Computed values

With MACE-MPA-0 (machine-learned potential), we obtain for rhombohedral MgGeSe3 (No. 148) a lowest zone-center optical phonon frequency (negative if imaginary) of 58.42 cm-1. With r2SCAN+D4, we obtain for rhombohedral NaSr2O6I (No. 148) a lowest zone-center optical phonon frequency (negative if imaginary) of 37.83 cm-1, an ε∞ (isotropic average) of 3.191, a long-wavelength index of refraction (isotropic average) of 1.786 and a birefringence n∥ − n⊥ relative to the optic axis of -0.004. With SevenNet-l3i5+D3(BJ) (machine-learned potential), we obtain for alpha-bismuth telluride (-3% axial strain in the [11-20] direction) a lowest zone-center optical phonon frequency (negative if imaginary) of 37.93 cm-1. Calculations on rhombohedral TiSi3C4 (No. 160) with GFN1-xTB (tight binding) yield a lowest zone-center optical phonon frequency (negative if imaginary) of 112.4 cm-1.